DFT results

Calculations on oxygen on a monolayer of Ni on Re on Ru(0001) at -2.5% strain with PET-MAD (a learned potential) yield a O adsorption energy at 1/4 ML of -3.39 eV, a O adsorption energy from 1/4 to 1/2 ML of -2.61 eV, a O adsorption energy from 1/2 to 1 ML of -1.43 eV and a upright O vibration at 1/4 ML of 469 cm⁻¹.
With PET-MAD (a learned potential), we obtain for oxygen adsorbed on a single atomic layer of iridium over osmium on ruthenium (0001) subjected to -3.5% strain a O adsorption energy at 1/4 ML of -2.23 eV, a O adsorption energy from 1/4 to 1/2 ML of -1.91 eV, a O adsorption energy from 1/2 to 1 ML of -0.479 eV and a upright O vibration at 1/4 ML of 524 cm⁻¹.
Calculations on oxygen on the (111) face of iridium subjected to +5% strain with HSE06 (VASP, free layers: 2, layers: 4) yield a O adsorption energy at 1/4 ML of -2.28 eV and a change in work function at 1/4 ML of 0.25 eV.
With PET-MAD (a learned potential, free layers: 4, layers: 8), we obtain for oxygen on the (0001) face of rhenium subjected to -2% strain a O adsorption energy at 1/4 ML of -4.66 eV, a O adsorption energy from 1/4 to 1/2 ML of -4.57 eV, a O adsorption energy from 1/2 to 1 ML of -3.76 eV and a upright O vibration at 1/4 ML of 541 cm⁻¹.
Calculations on oxygen adsorbed on a single atomic layer of platinum over osmium on iridium (111) subjected to +4% strain with BEEF-vdW (Quantum ESPRESSO, free layers: 2, layers: 4) yield a O adsorption energy at 1/4 ML of -0.784 eV, a O adsorption energy from 1/4 to 1/2 ML of -0.286 eV, a O adsorption energy from 1/2 to 1 ML of 0.622 eV and a upright O vibration at 1/4 ML of 403 cm⁻¹.
With r2SCAN (VASP, four layers), we obtain for oxygen on the (0001) face of ruthenium subjected to -2.5% strain a O adsorption energy at 1/4 ML of -2.85 eV, a O adsorption energy from 1/4 to 1/2 ML of -2.29 eV, a O adsorption energy from 1/2 to 1 ML of -1.59 eV and a change in work function at 1/4 ML of 0.19 eV.
With BEEF-vdW (Quantum ESPRESSO), we obtain for oxygen on a monolayer of Ru on Os on Ru(0001) a O adsorption energy at 1/4 ML of -2.61 eV and a change in work function at 1/4 ML of 0.60 eV.
With r2SCAN (our DFT code, four layers), we obtain for the O-covered Pt–Cu–Pt(111) surface under a strain of -1% a O adsorption energy at 1/4 ML of -0.80 eV and a O adsorption energy from 1/4 to 1/2 ML of -0.217 eV.